First-principles data

According to HSEsol, strontium tin nitride (Sr4SnN4) (space group #2) has a calculated direct band gap of 1.80 eV, a volumetric mass density of 5.18 g/cm3 and a decomposition energy (negative if stable) of 29 meV/atom. At the r2SCAN meta-GGA level, lithium copper aluminum sulfide (LiCuAl2S4) (space group #82) shows an E_form of -1.22 eV atom⁻¹. According to HSE06 hybrid DFT, indium gallium oxide (In3GaO6) (space group #206) has an E_form of -1.67 eV atom⁻¹. According to r2SCAN meta-GGA, Ba3NiO4 (space group R-3c) (remark: the magnetic order is undecided) has a net magnetization of 0.25 Bohr magnetons per atom.